Computed values

Q: What does DFT-HSE06 give for LaZnGaAl2 (Imm2) (remark: doubtful: it includes the strain energy of another functional's geometry)?
A: The formation energy is -0.51 eV per atom.

Task: estimate the DFT-PBEsol result for SrMgO2 (P3121).
Answer: formation energy -2.66 eV per atom

Q: What does r²SCAN+rVV10 give for Ag3 Cu1 Fr2 Rb2 Te4 (Cm)?
A: The formation energy is -0.71 eV per atom.

Q: What does RPA@r²SCAN give for Ni1 Pd1 Ti4 (Cmmm)?
A: The formation energy is -0.37 eV per atom.

Q: What does DFT-PBEsol give for ScY2AlN4 (I-4)?
A: The formation energy is -1.49 eV per atom.

Q: What does HSE06+D3(BJ) give for As3 I4 Sb1 Te4 (Cm)?
A: The formation energy is -0.29 eV per atom.

Task: estimate the DFT-r2SCAN result for Fe8 Mo1 W1 (Cmmm).
Answer: formation energy 0.08 eV per atom

Task: estimate the DFT (LDA) result for S5 Te3 Ti4 (P3m1).
Answer: formation energy -1.15 eV per atom

Task: estimate the vdW-DF result for Bi4SSe5 (C2/m) (remark: doubtful: it includes the strain energy of another functional's geometry).
Answer: formation energy -0.30 eV per atom

Task: estimate the PET-OMat-S (machine-learned potential) result for Hg6 S3 Se2 Te1 (R3m).
Answer: formation energy -0.13 eV per atom

Q: What does r²SCAN+SOC give for LaAg2SnGe (I4mm)?
A: The formation energy is -0.48 eV per atom.

Q: What does DFT-PBEsol give for Cu1 Dy1 P2 (I-4m2)?
A: The formation energy is -0.88 eV per atom.